Computed values

| Formula | System | Theory | Remark | Log10 of the rate of crossing the barrier in s⁻¹ (from the gas at 1 Torr, per free site, 100 °C) | Log10 of the rate of crossing the barrier in s⁻¹ (from the gas at 1 Torr, per free site, 200 °C) | Log10 of the rate of crossing the barrier in s⁻¹ (from the gas at 1 Torr, per free site, 300 °C) | Log10 of the rate of crossing the barrier in s⁻¹ (from the gas at 1 Torr, per free site, 400 °C) |
|---|---|---|---|---|---|---|---|
| α-cristobalite SiO<sub>2</sub>(101) with 4.9 single Si-OH groups per nm² | reaction O-ZnCl* + H → O-Zn* + HCl (ligand's removal by a hydrogen atom; following O-H* + ZnCl2 → O-ZnCl* + HCl; the grafted Zn is bonded to one O and one OH of the surface), slab model with a 1.63 nm² lateral cell | transition-state theory on RPBE//r²SCAN+rVV10 | not checked against measurements | 1.4 | 2.3 | 2.8 | 3.2 |